First-principles data

## MoP2 (space group Cmc21), +2.25% shear strain between [001] and [010]
r²SCAN results
remark: doubtful
electron-phonon coupling strength λ: 0.178
mean free path of electrons at 300 K: 16.25 nm

## HfCuZn2 (space group F-43m)
r²SCAN results
electron-phonon coupling strength λ: 0.418
mean free path of electrons at 300 K: 7.254 nm

## orthorhombic Al2NiRu (space group Cmmm, No. 65)
r²SCAN results
electron-phonon coupling strength λ: 0.100
mean free path of electrons at 300 K: 33.82 nm

## orthorhombic HfMoNb2 (space group Immm, No. 71)
r²SCAN results
electron-phonon coupling strength λ: 0.759
mean free path of electrons at 300 K: 3.834 nm

## tetragonal AuIr2Y3 (space group P4/mmm, No. 123)
r²SCAN results
remark: doubtful
electron-phonon coupling strength λ: 0.250

## Au (space group Fm-3m)
GGA-PBEsol results
electron-phonon coupling strength λ: 0.168
mean free path of electrons at 300 K: 36.11 nm
experimental value: electron–phonon coupling constant = 0.13 (femtosecond pump-probe reflectivity)

## orthorhombic Au3Pt (space group Pmmm, No. 47)
r²SCAN results
electron-phonon coupling strength λ: 0.135
mean free path of electrons at 300 K: 36.30 nm

## cubic Ir3Ru (space group Pm-3m, No. 221)
r²SCAN results
electron-phonon coupling strength λ: 0.459
mean free path of electrons at 300 K: 7.665 nm

## orthorhombic HfTi3 (space group Cmcm, No. 63)
r²SCAN results
electron-phonon coupling strength λ: 0.578
mean free path of electrons at 300 K: 2.811 nm

## ScPt2Si2 (space group C2/m)
r²SCAN results
electron-phonon coupling strength λ: 0.344
mean free path of electrons at 300 K: 9.723 nm

## cubic OY3Zr (space group Pm-3m, No. 221)
r²SCAN results
electron-phonon coupling strength λ: 0.506
mean free path of electrons at 300 K: 2.956 nm

## orthorhombic CuPtRuTi (space group Pmmm, No. 47)
r²SCAN results
electron-phonon coupling strength λ: 0.540
mean free path of electrons at 300 K: 3.474 nm

## orthorhombic CN3Ti4 (space group Cmmm, No. 65)
GGA-PBEsol results
electron-phonon coupling strength λ: 0.490
mean free path of electrons at 300 K: 5.926 nm

## orthorhombic BaZn (space group Cmcm, No. 63)
GGA-PBEsol results
electron-phonon coupling strength λ: 0.635
mean free path of electrons at 300 K: 3.416 nm

## CdZr3N (space group Pmmm), on the lattice of MgZr3N
GGA-PBEsol results
electron-phonon coupling strength λ: 0.363
mean free path of electrons at 300 K: 4.617 nm

## cubic AlMgPd2 (space group Fm-3m, No. 225)
GGA-PBEsol results
electron-phonon coupling strength λ: 0.319
mean free path of electrons at 300 K: 18.19 nm